DFT results

Formula  Symmetry  System  Functional  Net spin moment of the cell [μB]  Largest spin moment on one atom [μB]
RuTiSr$_{2}$O$_{6}$  P4/mmm, #123  $\mathrm{N_{O}}$ (next to 2 Ru), x_N = 16.7%  HSE  0.888  0.573